First-principles data

SrGa in Cmcm
functional: r2SCAN meta-GGA
wavelength (dip in reflectance): 410 nm
reflectance (dip in reflectance): 34 %

Ag2InGaO4 in P-3m1
functional: HSE06 hybrid DFT
theoretical least direct gap: 2.74 eV
theoretical band gap with spin-orbit coupling: 1.74 eV

Ti3VPt12 in P4/mmm
functional: r2SCAN meta-GGA
nearest neighbours (Ti–Pt): 2.73 Å
nearest neighbours (Pt–Pt): 2.76 Å
nearest neighbours (V–Pt): 2.77 Å

BaCa2Zn4 in Immm
functional: r2SCAN meta-GGA
permittivity at 633 nm (ε1): -13
permittivity at 633 nm (ε2): 10

K4O(NO2)2 in Ccce
functional: r2SCAN meta-GGA
volume: 18.9 Å³ per atom

Mg2CuAuAs2 in Pm
functional: r2SCAN meta-GGA
remark: metallic, and in good metals electrons carry most of the heat
bulk over shear modulus: 3.02
longitudinal sound speed: 4.24 km/s
transverse sound speed: 2.03 km/s
mean sound speed: 2.29 km/s
Debye temperature: 257 K
minimum lattice thermal conductivity: 0.66 W/(m K)

C10H8Cl2Fe in C2/c
functional: r2SCAN+rVV10 shifted to the HSE06 gap
refractive index at long wavelengths: 1.80
electronic permittivity: 3.26
refractive index at 589 nm: 1.83
birefringence at long wavelengths: 0.134
birefringence at 589 nm: 0.159
Abbe number: 40

BaAlH5 in Pna21
functional: r2SCAN meta-GGA
bulk over shear modulus: 1.57
longitudinal sound speed: 4.63 km/s
transverse sound speed: 2.72 km/s
mean sound speed: 3.01 km/s
Debye temperature: 395 K
minimum lattice thermal conductivity: 1.1 W/(m K)

Y2Rh5AlB2 in P4/mbm
functional: r2SCAN meta-GGA
electrons per atom (filled shells, Y 4d): 2.0
band centre from the Fermi level (filled shells, Y 4d): -3.26 eV
electrons per atom (filled shells, Rh 4d): 8.3
band centre from the Fermi level (filled shells, Rh 4d): -3.04 eV
electrons per atom (filled shells, Al 3p): 2.2
band centre from the Fermi level (filled shells, Al 3p): -3.18 eV

KTl2F7 in Cmmm
functional: r2SCAN meta-GGA
electron mass (along a): 0.39 m_e
electron mass (along b): 0.48 m_e
electron mass (along c): 0.50 m_e

Mg6Pd5Pt in Cmmm
functional: r2SCAN meta-GGA
unscreened plasma energy of free electrons: 6.48 eV
least unscreened plasma energy over polarisations: 5.21 eV
lowest plasmon: 14.96 eV
plasmonic quality −ε1/ε2 at 633 nm: 0.99
sunlight absorbed by an opaque piece: 25 %
daylight through a 10 nm film: 39 %

Ca2Pd3Bi in R-3m
functional: r2SCAN meta-GGA
remark: metallic, and in good metals electrons carry most of the heat
bulk over shear modulus: 2.83
longitudinal sound speed: 3.94 km/s
transverse sound speed: 1.93 km/s
mean sound speed: 2.17 km/s
Debye temperature: 233 K
minimum lattice thermal conductivity: 0.57 W/(m K)